Ge(111) with a monolayer of H (one on each outermost Ge atom), etch step (*Ge)GeI3 + H(g) → *Ge• + GeHI3(g) (H• breaking the last Ge-Ge back bond), 1.25 nm² cell; RPBE//r2SCAN+rVV10 (remark: not checked against measurements); binding energy of the reactant to the surface (negative if bound) 0.09 eV
cubic rocksalt (B1) GaN with zinc and tin substituting 12.5% and 12.5% of the cations, respectively, stress-free, one quasi-random Ga36Zn6Sn6N48 cell; LDA (remark: not checked against measurements); a-axis lattice constant 4.251 Å
a-HfO2 with F coverage of 6.7 nm⁻², surface Hf atom (bonded to 5 O and F, and to N of the adsorbate; 3.4 Å below the adsorbate-free surface's top heavy atom) beside intact adsorbed NF3, coverage 0.84 per nm²; PBEsol ΔSCF on r2SCAN+rVV10 geometries (remark: its lab check passed, but had no case like this; one small patch, and a learned potential made the glass; the surface is metastable, as it has a lower form; its calibration, in a metal, may not carry over; at best metastable, as a reacted form is lower; less sure for a transition metal in a compound); Hf 4f7/2 core-level binding energy (CLBE, from the surface's pre-adsorption vacuum level, aligned to one measured peak) 22.19 eV
a-SiO2 with F coverage of 4.1 nm⁻², C atom (bonded to H, 2 C and Hf; one of 8 alike) of intact adsorbed Hf(MeCp)2Me(OMe), coverage 0.69 per nm²; PBEsol ΔSCF on r2SCAN+rVV10 geometries (remark: not checked against measurements; one small patch, and a learned potential made the glass; the surface is metastable, as it has a lower form; partly dissociated, with a bond stretched by over 18%); core-level C 1s binding-energy shift (relative to C bonded to H, 2 C and Hf in gaseous Hf(MeCp)2Me(OMe), a mean over 8 such atoms) 0.54 eV
nitrogen on the oxygen site near the interface of a-Al2O3 on a-InGaZn4O7, 6.4 Å into the amorphous InGaZn4O7 from interface 1; TASK (remark: one site in one model; a metastable level in HSE06; the glass itself may hold the carrier; includes a wider rearrangement of the stack; the same calculation in HSE06 missed its lab check); defect level (+3/+2) above E_V of a-InGaZn4O7 0.65 eV
sapphire (alumina), substitutional Mg on the Al site (MgAl), net spin 1 μB at charge 0 and 0 μB at charge -1; r2SCAN (remark: depends on the cell's size; such energies were too low in their lab check); photon energy of vertical emission on electron capture at charge 0, if radiative 6.50 eV; vertical valence-band-to-defect transition energy, initial charge 0 0.65 eV
amorphous ternary oxide containing indium and zinc in a mole ratio of 1 to 3, In atom (bonded to 6 O; 3.65 Å from the defect) at interstitial H (charge -1; as H on metal; nearest metals Zn at 1.6 Å, Zn at 2.4 Å, Zn at 2.4 Å, Zn at 2.7 Å and Zn at 3.2 Å); HSE06 on r2SCAN geometries (remark: such values missed their lab check, which had only other elements; a learned potential made the glass; usually not the lowest form at this charge; includes a lasting rearrangement of the glass); C_Q(¹¹⁵In) 196 MHz
gaseous TiCl2I, name: dichloroiodotitanium; G0W0@ωB97X-D3(BJ)//ωB97X-D3(BJ) (remark: not checked against measurements); IE of occupied level 7, numbered from the top with degenerate levels merged 12.7 eV; IE of occupied level 8, numbered from the top with degenerate levels merged 13.2 eV; IE of occupied level 9, numbered from the top with degenerate levels merged 13.7 eV; IE of occupied level 10, numbered from the top with degenerate levels merged 13.7 eV; IE of occupied level 11, numbered from the top with degenerate levels merged 21.0 eV; IE of occupied level 12, numbered from the top with degenerate levels merged 24.8 eV